Formula, Space group, Case, Method, Remark, Result
orthorhombic Ag2NiSn (100), Pmn2_1, 9.1 Å thick film, PBEsol, -, mean distance to the closest neighbouring atom 2.692 Å; separation of the film's two opposite outermost atomic planes 7.136 Å; smallest interatomic separation 2.565 Å
Zr2SiGe, Pmn21, "(100) surface, 7.6 Å film", PBE, doubtful: it includes the strain energy of another functional's geometry, γ_surf 1.6 J/m²